Calculated properties

We ran HSE06 on InAl2GaP3Sb in Imm2, orthorhombic and found that its volume is 24 Å³/atom.